First-principles data

We ran r2SCAN meta-GGA on LiSc(BH4)4 in Ccc2 and found that its effective hole mass parallel to b is 2.0 mₑ, its effective mass of holes in the a direction is 3.6 mₑ and its m_h* (∥ c) is 18 mₑ. When Rb2VCl4F in P4/mmm, No. 123 is calculated with r2SCAN+U+rVV10, the hole effective mass m_h* in the (001) plane is 35 mₑ and the m_h* (∥ c) is 8.8 mₑ. When thallium(I) borohydride in Imm2, No. 44 is calculated with r2SCAN meta-GGA, the m_h* (∥ c) is 0.56 mₑ, the effective mass of holes in the a direction is 0.74 mₑ and the effective hole mass parallel to b is 0.94 mₑ. We ran r2SCAN+U on Ca2FeNpO6 in P-1, No. 2 and found that its m*_h (3° off [101]) is 2.7 mₑ and its m*_h (3° off [110]) is 4.1 mₑ. When Rb3NaS2 in Ibam is calculated with r2SCAN+rVV10, the m_h* (∥ c) is 3.1 mₑ, the effective mass of holes in the a direction is 4.8 mₑ and the effective hole mass parallel to b is 14 mₑ. When CuPO3 in Pbcm, No. 57 is calculated with r2SCAN+rVV10, the m_h* (∥ c) is 2.2 mₑ, the effective hole mass parallel to b is 3.3 mₑ and the effective mass of holes in the a direction is 14 mₑ. When Na3AlB4O9 in P21/m is calculated with r2SCAN meta-GGA, the effective hole mass parallel to b is 2.2 mₑ and the effective mass of holes in the a direction is 28 mₑ. When BaAgBiS3 in P21/m, No. 11 is calculated with r2SCAN+rVV10, the effective hole mass parallel to b is 0.58 mₑ and the effective mass of holes in the a direction is 9.6 mₑ. When Nb2Ru3Si2 in R3m is calculated with r2SCAN meta-GGA, the hole effective mass m_h* in the (001) plane is 0.44 mₑ and the m_h* (∥ c) is 2.9 mₑ. We ran r2SCAN meta-GGA on Na2MgSiO4 in Pc, No. 7 and found that its hole effective mass at 9° from the c axis is 3.9 mₑ, its hole effective mass m_h* at 9° from the (100) normal is 12 mₑ and its effective hole mass parallel to b is 14 mₑ. When SrCuScSe3 in Pnma, No. 62 is calculated with r2SCAN meta-GGA, the effective hole mass parallel to b is 0.34 mₑ, the m_h* (∥ c) is 1.8 mₑ and the effective mass of holes in the a direction is 3.5 mₑ. We ran r2SCAN meta-GGA on sodium tetratellurite in P-1, No. 2 and found that its m*_h (3° off [1−10]) is 1.6 mₑ, its m*_h (11° off [110]) is 5.8 mₑ and its hole eff. mass (9° from ab-plane normal) is 24 mₑ.